DFT results

At the HSE06 level, the nitrogen-yttrium pair (NO–YZr) in m-zirconium oxide (charge +1, spin 1/2, on the O site with 3 Zr at a mean 2.09 Å, about C1 symmetry, nucleus: O with 3 Zr at 2.07 to 2.12 Å, 2.71 Å from the atom with the most spin) shows a Np↑ − Np↓ in the atom's PAW sphere of 0.022 electrons.